{"formula": "3R-molybdenum disulfide", "sg": "R3m, rhombohedral", "case": "chromium interstitial (Cr_i)", "xc": "DD-RSH-CAM", "remark": "a lower state may be missing; a less sure level; this method missed its lab check on levels", "ZPL position for electron capture by a center of charge +2 [eV]": 0.86, "structural relaxation energy after a defect of charge +2 captures an electron [eV]": 0.04, "Eem (radiative e⁻ capture, initial charge +2) [eV]": 0.82, "full width at half maximum of the emission band at 300 K for electron capture at charge +2 [eV]": 0.11}
{"formula": "amorphous WO3 with an OH density of 4.1 nm⁻², as a model of native W oxide", "case": "reaction C3H9OSi* + H2 → C3H10OSi + H* at a full inhibitor layer of (dimethylamino)trimethylsilane (bound by SiMe3(NMe2) + H* → SiC3H9* + C2H7N; 2.7 per nm²), 10 Pa gas pressure, 1.46 nm² cell", "xc": "transition-state theory on HSE06-D3(BJ)//r2SCAN+rVV10", "remark": "r2SCAN+rVV10 missed its lab check on layers' densities and losses; one patch of a glass that a learned potential made; with estimated vibrations", "log10(k/s⁻¹) from the adsorbed state at 250 °C": -12.4}
{"formula": "low-density amorphous InGaZnO4 (5.53 g/cm³)", "case": "O atom (bonded to 1 In, 1 Ga and 1 Zn; 3.68 Å from the defect) at interstitial H (charge -1; as a hydroxyl; nearest metals Zn at 2.4 Å, Zn at 2.6 Å, In at 2.8 Å, Zn at 3.2 Å and In at 3.3 Å)", "xc": "r²SCAN", "remark": "such values missed their lab check; a learned potential made the glass; metals trap two of the electrons, and in HSE06 such forms are almost never as stable as charge +1; the sign means little, as η is near 1", "¹⁷O QCC (C_Q) [MHz]": -4.82, "quadrupole asymmetry parameter η": 0.96}
{"formula": "adsorbed AlH2(acac) on the mixed Al/Rh-terminated RhAl(110) surface", "case": "acac: acetylacetonate", "xc": "r2SCAN+rVV10//rev-vdW-DF2", "remark": "the same calculation in rev-vdW-DF2 missed its lab check", "adsorption energy (negative values indicate binding) [eV]": -3.70, "E_form using solid Al and CH4, H2O and H2 gases as references [eV]": 1.22}
{"formula": "titanium nitride (TiN)", "case": "migration of the oxygen interstitial, path: the lowest for long-range travel", "xc": "r²SCAN", "remark": "not checked against measurements", "lowest principal component of the activation elastic dipole tensor, transition state minus the orientation average of the ground state (positive if the crystal expands) [eV]": -0.8, "intermediate principal component of the activation elastic dipole, saddle point minus orientation-averaged ground state (positive if it expands the crystal) [eV]": -0.8, "max. principal value of the migration dipole tensor, transition state minus orientational average of the ground state (> 0 for expansion) [eV]": 5.8}
{"formula": "gas-phase dissociation Ni(MeCp)H → NiH + MeCp", "xc": "r2SCAN-D4//ωB97X-D3(BJ)", "remark": "not checked against measurements", "dissociation energy at 0 K [eV]": 3.02}
{"formula": "the reaction N(CH3)2* + HCOOH* → HN(CH3)2* + HCOO* on Mo(110)", "xc": "r2SCAN+rVV10//rev-vdW-DF2", "remark": "not checked against measurements", "ΔE_rxn (species adsorbed separately) [eV]": -0.42}
{"formula": "a-Si3N4 surface bearing 4.3 NH2 groups and 4.3 NH groups per nm²", "case": "reaction N-H* + SiH3(NiPr2) → N-SiH2(NiPr2)* + H2 (SiH3(NiPr2) = (diisopropylamino)silane), cell footprint 1.16 nm²", "xc": "ωB97M-V//r2SCAN+rVV10", "remark": "not checked against measurements; its edge-sharing tetrahedra may be unusually reactive; one patch of a glass that a learned potential made; the slab has a lower form", "final-state energy with products adsorbed, relative to reactants at infinite separation [eV]": -0.95, "reaction energy including product desorption, relative to the separated reactants [eV]": -0.90, "reaction energy between isolated reactants and isolated products, surface annealed [eV]": -1.18, "energy required to desorb the gaseous product [eV]": 0.05}
{"formula": "CHC on Si-terminated RhSi(011) (MnP prototype, axes b < a < c)", "xc": "r2SCAN+rVV10//rev-vdW-DF2", "remark": "the same calculation in rev-vdW-DF2 missed its lab check", "formation energy relative to CH4(g) and H2(g) [eV]": 3.56}
{"formula": "the gas-phase dissociation ZnEt → Zn + C2H5", "xc": "CCSD(T)//ωB97X-D3(BJ)", "remark": "not checked against measurements", "dissociation energy at 0 K [eV]": 0.51}
{"formula": "gaseous NiCl2(C2H4)", "case": "name: dichloro(ethylene)nickel", "xc": "ωB97X-D3(BJ)", "Ni–Cl distance (center to ligand) [Å]": 2.122, "Ni–C distance (center to ligand) [Å]": 2.359, "C2H4-Ni-Cl angle [degrees]": 100, "Cl–Ni–Cl interatomic angle [degrees]": 159}
{"formula": "Ir(PF3)2* → Ir(PF3)* + PF3* on Ir(111)", "xc": "r2SCAN+rVV10//rev-vdW-DF2", "remark": "the same calculation in rev-vdW-DF2 missed its lab check; the saddle has no imaginary mode on a rigid slab", "reaction barrier measured from the adsorbed reactant [eV]": 0.38}